Relaxed structures from a DFT study of P on Si's site next to vanadium (V, which isn't a vacancy) on Si's site in SiC (P63mc); 4H polytype

They can include metastable forms, forms that only their symmetry keeps from distorting, and reference structures, such as a clean host or a free molecule. Many lattices were held, and may come from another functional. Learned potentials proposed many of the starting structures, and made any amorphous part.

A supercell with the defect (48 C, 1 P, 46 Si and 1 V atoms, net moment 2 μB), relaxed in r2SCAN:
96
Lattice="9.2337 5.3311 0 -9.2337 5.3311 0 0 5.3311 10.0772" pbc="T T T"
Si 0.024 0.022 0.002
Si 1.55 2.655 0.005
Si -6.151 5.327 0.005
Si -3.066 5.338 0.004
Si -0.008 5.347 0.011
Si 4.601 7.985 0.003
C -1.534 2.669 1.826
C 1.542 2.665 1.89
C -6.155 5.329 1.896
C -3.078 5.331 1.891
C 0.001 5.332 1.896
C 3.073 5.329 1.891
C -4.62 7.992 1.891
C -1.537 7.994 1.892
C 1.538 7.997 1.887
C 4.616 7.999 1.892
C 0.003 10.661 1.889
C 6.155 5.325 1.971
Si 0.014 1.767 2.51
Si -4.616 4.442 2.526
Si 1.543 4.444 2.524
Si 4.622 4.444 2.524
Si -1.539 4.457 2.517
Si -6.15 7.106 2.525
Si -3.078 7.112 2.522
Si 0 7.112 2.522
Si 3.076 7.104 2.518
Si 6.146 7.087 2.512
Si -1.546 9.777 2.523
Si 1.541 9.771 2.521
C -1.539 4.437 4.41
C 1.539 4.44 4.415
C -6.156 7.107 4.418
C -3.077 7.106 4.42
C 0.003 7.106 4.415
C 3.077 7.107 4.413
C 6.163 7.121 4.412
C -4.625 9.771 4.423
C -1.528 9.771 4.42
C 1.54 9.771 4.413
C 4.62 9.776 4.422
C -0.003 12.44 4.401
Si 0.002 5.33 5.036
Si 3.077 5.33 5.04
Si -7.695 7.998 5.038
Si -4.618 8.002 5.04
Si -1.536 8.001 5.029
Si 1.539 7.997 5.039
Si 4.616 7.998 5.036
Si 7.697 7.996 5.038
Si -3.076 10.663 5.027
Si 0.001 10.66 5.036
Si 3.075 10.662 5.038
Si -3.077 5.332 5.055
C 0.002 5.333 6.924
C -4.613 8.005 6.925
C -1.537 8.007 6.91
C 1.534 7.998 6.933
C 4.608 7.991 6.917
C -6.159 10.663 6.925
C -3.077 10.663 6.928
C 0.001 10.664 6.928
C 3.07 10.659 6.917
C -1.53 13.324 6.916
C 1.538 13.328 6.928
C 6.16 10.664 6.965
Si -3.07 8.883 7.54
Si -0.007 8.889 7.544
Si -1.519 6.248 7.556
Si 1.542 6.22 7.56
Si -6.156 8.89 7.558
Si 3.078 8.888 7.554
Si 6.155 8.856 7.56
Si -4.621 11.548 7.556
Si -1.538 11.553 7.558
Si 1.536 11.552 7.558
Si 4.591 11.564 7.563
Si -0.004 14.221 7.555
C -1.411 6.365 9.427
C 6.152 8.742 9.404
C 4.491 11.613 9.407
C 1.564 6.222 9.455
C -6.157 8.899 9.454
C -3.02 8.856 9.469
C -0.032 8.888 9.476
C 3.067 8.885 9.45
C -4.62 11.516 9.453
C -1.529 11.535 9.454
C 1.509 11.55 9.454
C -0.012 14.236 9.451
V 6.149 10.657 10.008
P -1.509 8.006 10.065
Si 3.058 10.67 10.075
Si -4.617 13.304 10.073
Si -1.545 13.315 10.073
Si 1.534 13.333 10.073

A supercell with the defect (48 C, 1 P, 46 Si and 1 V atoms, net moment 2 μB), relaxed in HSE06:
96
Lattice="9.2337 5.3311 0 -9.2337 5.3311 0 0 5.3311 10.0772" pbc="T T T"
Si 0.025 0.024 0.002
Si 1.549 2.656 0.004
Si -6.151 5.327 0.004
Si -3.066 5.337 0.003
Si -0.008 5.347 0.011
Si 4.6 7.986 0.001
C -1.534 2.669 1.823
C 1.541 2.665 1.89
C -6.155 5.329 1.896
C -3.078 5.331 1.891
C 0.001 5.332 1.896
C 3.074 5.329 1.891
C -4.62 7.992 1.891
C -1.537 7.994 1.892
C 1.538 7.997 1.887
C 4.617 7.999 1.891
C 0.003 10.661 1.889
C 6.155 5.325 1.977
Si 0.014 1.767 2.51
Si -4.616 4.443 2.526
Si 1.543 4.444 2.523
Si 4.622 4.444 2.526
Si -1.539 4.456 2.516
Si -6.15 7.106 2.525
Si -3.078 7.112 2.522
Si 0 7.112 2.522
Si 3.077 7.104 2.518
Si 6.146 7.088 2.514
Si -1.545 9.777 2.525
Si 1.541 9.771 2.521
C -1.539 4.437 4.409
C 1.539 4.44 4.415
C -6.156 7.107 4.418
C -3.077 7.106 4.42
C 0.003 7.105 4.415
C 3.077 7.107 4.413
C 6.163 7.122 4.413
C -4.626 9.77 4.424
C -1.527 9.77 4.422
C 1.539 9.771 4.413
C 4.62 9.776 4.422
C -0.003 12.44 4.402
Si 0.003 5.33 5.035
Si 3.077 5.33 5.04
Si -7.695 7.997 5.038
Si -4.618 8.001 5.04
Si -1.535 8.001 5.028
Si 1.539 7.996 5.039
Si 4.616 7.998 5.035
Si 7.698 7.996 5.039
Si -3.076 10.663 5.026
Si 0.001 10.66 5.036
Si 3.075 10.661 5.037
Si -3.076 5.332 5.055
C 0.002 5.333 6.924
C -4.613 8.006 6.925
C -1.537 8.007 6.91
C 1.534 7.998 6.933
C 4.608 7.991 6.916
C -6.159 10.663 6.926
C -3.077 10.663 6.928
C 0.001 10.664 6.929
C 3.07 10.659 6.917
C -1.53 13.324 6.916
C 1.538 13.328 6.928
C 6.161 10.664 6.965
Si -3.069 8.884 7.541
Si -0.006 8.889 7.545
Si -1.518 6.249 7.554
Si 1.542 6.22 7.56
Si -6.156 8.89 7.558
Si 3.078 8.888 7.554
Si 6.155 8.855 7.559
Si -4.621 11.548 7.556
Si -1.538 11.553 7.558
Si 1.537 11.552 7.559
Si 4.591 11.564 7.562
Si -0.004 14.221 7.556
C -1.41 6.368 9.427
C 6.151 8.74 9.403
C 4.49 11.614 9.406
C 1.564 6.223 9.455
C -6.157 8.9 9.454
C -3.018 8.855 9.47
C -0.033 8.887 9.477
C 3.067 8.885 9.45
C -4.621 11.514 9.453
C -1.529 11.535 9.455
C 1.509 11.55 9.454
C -0.012 14.236 9.452
V 6.15 10.656 10.013
P -1.509 8.008 10.064
Si 3.058 10.672 10.073
Si -4.617 13.302 10.071
Si -1.546 13.313 10.072
Si 1.534 13.333 10.073

A supercell with the defect (48 C, 1 P, 46 Si and 1 V atoms, net moment 2 μB), relaxed in PBEsol:
96
Lattice="9.2337 5.3311 0 -9.2337 5.3311 0 0 5.3311 10.0772" pbc="T T T"
Si 0.02 0.02 0.004
Si 1.547 2.654 0.005
Si -6.151 5.327 0.005
Si -3.065 5.338 0.004
Si -0.007 5.345 0.012
Si 3.057 5.334 0.002
Si -4.621 7.974 0
Si 4.608 7.989 0.006
C -1.534 2.671 1.825
C 1.541 2.665 1.891
C -6.155 5.329 1.897
C -3.078 5.332 1.891
C 0.001 5.332 1.897
C 3.072 5.329 1.893
C 6.155 5.325 1.934
C -4.621 7.991 1.893
C -1.536 7.993 1.893
C 1.539 7.996 1.888
C 4.617 8 1.893
C 0.004 10.661 1.89
Si 0.013 1.767 2.51
Si -4.616 4.443 2.528
Si 1.542 4.443 2.526
Si 4.622 4.443 2.518
Si -1.539 4.457 2.518
Si -6.152 7.105 2.526
Si -3.078 7.112 2.523
Si 0.001 7.112 2.524
Si 3.077 7.105 2.519
Si 6.149 7.087 2.505
Si -1.545 9.778 2.515
Si 1.541 9.771 2.522
C -1.539 4.437 4.41
C 1.538 4.44 4.417
C -6.156 7.108 4.42
C -3.077 7.106 4.419
C 0.003 7.106 4.416
C 3.077 7.107 4.413
C 6.163 7.119 4.407
C -4.624 9.772 4.418
C -1.531 9.772 4.415
C 1.539 9.771 4.414
C 4.62 9.777 4.422
C -0.003 12.44 4.401
Si 0.002 5.331 5.039
Si 3.078 5.331 5.04
Si -7.696 7.998 5.04
Si -4.617 8.003 5.039
Si -1.536 8.002 5.029
Si 1.539 7.997 5.041
Si 4.617 7.997 5.035
Si 7.697 7.995 5.038
Si -3.077 10.663 5.026
Si -0.001 10.66 5.035
Si 3.075 10.662 5.038
Si -3.077 5.332 5.055
C 0 5.333 6.927
C -4.612 8.006 6.926
C -1.537 8.006 6.912
C 1.535 7.998 6.935
C 4.61 7.991 6.918
C -6.158 10.663 6.925
C -3.077 10.663 6.928
C 0 10.664 6.928
C 3.07 10.659 6.919
C -1.53 13.324 6.917
C 1.537 13.328 6.93
C 6.159 10.664 6.964
Si -3.069 8.884 7.542
Si -0.006 8.889 7.546
Si -1.523 6.245 7.56
Si 1.541 6.219 7.56
Si -6.155 8.889 7.558
Si 3.079 8.887 7.556
Si 6.156 8.86 7.56
Si -4.62 11.549 7.556
Si -1.538 11.554 7.558
Si 1.537 11.553 7.559
Si 4.593 11.564 7.56
Si -0.005 14.222 7.557
C -1.427 6.357 9.437
C 6.153 8.756 9.411
C 4.5 11.607 9.412
C 1.562 6.22 9.455
C -6.153 8.897 9.454
C -3.018 8.857 9.471
C -0.033 8.885 9.476
C 3.067 8.883 9.452
C -4.619 11.517 9.452
C -1.529 11.537 9.454
C 1.512 11.549 9.454
C -0.009 14.235 9.453
V 6.14 10.657 9.986
P -1.511 8.008 10.068
Si -1.541 13.316 10.076
Si 1.536 13.332 10.074

A supercell with the defect (48 C, 1 P, 46 Si and 1 V atoms, net moment 2 μB), relaxed in RPBE:
96
Lattice="9.2337 5.3311 0 -9.2337 5.3311 0 0 5.3311 10.0772" pbc="T T T"
Si 0.023 0.021 0.003
Si 1.549 2.655 0.004
Si -6.151 5.327 0.005
Si -3.066 5.338 0.004
Si -0.007 5.347 0.012
Si 3.056 5.337 0
Si 4.604 7.989 0.004
C -1.534 2.67 1.829
C 1.541 2.666 1.89
C -6.155 5.329 1.897
C -3.078 5.331 1.891
C 0.001 5.332 1.897
C 3.073 5.329 1.892
C -4.621 7.991 1.892
C -1.537 7.994 1.893
C 1.539 7.996 1.888
C 4.617 8 1.893
C 0.003 10.661 1.89
C 6.155 5.325 1.953
Si 0.013 1.767 2.511
Si -4.616 4.443 2.528
Si 1.542 4.443 2.525
Si 4.622 4.444 2.521
Si -1.539 4.457 2.518
Si -6.151 7.106 2.526
Si -3.078 7.112 2.523
Si 0.001 7.112 2.524
Si 3.077 7.104 2.519
Si 6.148 7.088 2.51
Si -1.545 9.777 2.52
Si 1.541 9.771 2.522
C -1.539 4.438 4.41
C 1.538 4.44 4.416
C -6.156 7.108 4.419
C -3.077 7.106 4.419
C 0.003 7.106 4.415
C 3.077 7.107 4.412
C 6.163 7.12 4.41
C -4.625 9.772 4.42
C -1.529 9.771 4.418
C 1.539 9.771 4.413
C 4.62 9.777 4.422
C -0.003 12.44 4.401
Si 0.002 5.33 5.037
Si 3.078 5.331 5.04
Si -7.696 7.997 5.039
Si -4.617 8.003 5.039
Si -1.536 8.001 5.028
Si 1.539 7.997 5.04
Si 4.616 7.997 5.035
Si 7.697 7.996 5.038
Si -3.077 10.663 5.026
Si 0 10.66 5.036
Si 3.075 10.662 5.037
Si -3.077 5.332 5.056
C 0.001 5.333 6.925
C -4.613 8.006 6.925
C -1.537 8.006 6.911
C 1.535 7.998 6.934
C 4.609 7.991 6.917
C -6.159 10.663 6.925
C -3.077 10.664 6.928
C 0.001 10.664 6.928
C 3.07 10.659 6.918
C -1.53 13.324 6.916
C 1.538 13.328 6.929
C 6.159 10.664 6.965
Si -3.07 8.884 7.541
Si -0.006 8.889 7.545
Si -1.521 6.246 7.558
Si 1.541 6.22 7.56
Si -6.156 8.889 7.558
Si 3.079 8.888 7.555
Si 6.155 8.857 7.559
Si -4.621 11.548 7.556
Si -1.538 11.553 7.558
Si 1.537 11.553 7.559
Si 4.592 11.564 7.56
Si -0.004 14.221 7.557
C -1.417 6.359 9.432
C 6.152 8.745 9.407
C 4.494 11.611 9.409
C 1.564 6.222 9.454
C -6.156 8.898 9.453
C -3.021 8.858 9.469
C -0.03 8.888 9.475
C 3.068 8.884 9.451
C -4.62 11.516 9.452
C -1.529 11.535 9.454
C 1.511 11.55 9.454
C -0.011 14.235 9.452
V 6.145 10.656 9.995
P -1.51 8.009 10.067
Si -4.62 13.303 10.075
Si -1.542 13.314 10.075
Si 1.535 13.332 10.073
